Calculated properties

formula & system & theory & remark & doublet–quartet energy difference E(doublet) − E(quartet) [kJ/mol] \\
\hline
gaseous Rh(OH)3F3 & - & r²SCAN-D4//ωB97X-D3(BJ) & the doublet is spin-contaminated, so the true gap may be twice this & -1.7 \\
gaseous Co(Me-amd)2 & Me-amd: N,N'-dimethylacetamidinate & PBE0-D3(BJ)//ωB97X-D3(BJ) & - & 30.6 \\
gaseous Ru(OOH)F4 & - & PBE0-D3(BJ)//ωB97X-D3(BJ) & - & 4.8 \\